Computed values

[DFT-PBE] AlGa2N3 (Cm): formation energy from the elements = -0.75 eV per atom
[DFT (LDA)] α-Si3N4 (P31c) (remark: doubtful: it includes the strain energy of another functional's geometry): formation energy from the elements = -1.64 eV per atom [observed: formation enthalpy = -828.9 kJ/mol (α)]
[DFT (LDA)] GaIn2N3 (Cmc21): formation energy from the elements = -0.39 eV per atom
[DFT-PBE] Pt3Zn2La (Cmmm) (remark: doubtful: it includes the strain energy of another functional's geometry): formation energy from the elements = -0.77 eV per atom
[WC] Al2InAsSb2 (P3m1) (remark: doubtful: it includes the strain energy of another functional's geometry): formation energy from the elements = -0.14 eV per atom
[BLYP] Na3AgSb4Se7S (Cm) (remark: doubtful: it includes the strain energy of another functional's geometry): formation energy from the elements = -0.48 eV per atom
[DFT-PBE] Cu2La2SrBaB2O10 (P4) (remark: doubtful: it includes the strain energy of another functional's geometry): formation energy from the elements = -2.60 eV per atom
[PBE+D3(BJ)] NaAlGe (P4/nmm) (remark: doubtful: it includes the strain energy of another functional's geometry): formation energy from the elements = -0.20 eV per atom
[SCAN] WMoPb2O8 (I-4): formation energy from the elements = -2.05 eV per atom
[MACE-MPA-0 (machine-learned potential)] NaRb6Cs5O12 (Pmm2): formation energy from the elements = -1.11 eV per atom
[r2SCAN+SOC] InGaSe2 (P4/nbm) (remark: doubtful: it includes the strain energy of another functional's geometry): formation energy from the elements = -0.48 eV per atom
[DFT-PBE] TaHfSe2Te2 (Pm), 2D sheet, layer count 1 (remark: doubtful: it includes the strain energy of another functional's geometry): formation energy from the elements = -0.79 eV per atom
[PET-OMAD-S+D3(BJ) (machine-learned potential)] zinc-blende ZnS (F-43m): formation energy from the elements = -0.87 eV per atom [observed: formation enthalpy = -205.2 kJ/mol, or -1.063 eV/atom (cubic, 298 K)]
[DFT-r2SCAN] NiPd2IrGe2 (P4/nmm) (remark: doubtful: it includes the strain energy of another functional's geometry): formation energy from the elements = -0.31 eV per atom
[DFT-PBEsol] Ru3AlSc2 (P-3m1) (remark: doubtful: it includes the strain energy of another functional's geometry): formation energy from the elements = -0.51 eV per atom
[SevenNet-l3i5 (machine-learned potential)] V2CoNiSiGe (I212121): formation energy from the elements = -0.35 eV per atom
[DFT-PBE] lithium orthothiophosphate (Li3PS4) (I-42m): formation energy from the elements = -0.94 eV per atom
[DFT-PBE] W2Nb (I4/mmm): formation energy from the elements = -0.07 eV per atom
[DFT (LDA)] NiCoFe2B2 (Fmm2): formation energy from the elements = -0.35 eV per atom
[DFT-PBE] Pb6SSe5 (C2/m): formation energy from the elements = -0.56 eV per atom
[rSCAN] MoSeTe (P63mc), sheet, 1 layer (remark: doubtful: it includes the strain energy of another functional's geometry): formation energy from the elements = -0.50 eV per atom
[DFT (LDA)] SmNaS2 (R-3m): formation energy from the elements = -1.79 eV per atom
[PET-OMat-S (machine-learned potential)] PdCo (P-6m2): formation energy from the elements = 0.10 eV per atom
[DFT-r2SCAN] Cu2Pt (I4/mmm): formation energy from the elements = -0.13 eV per atom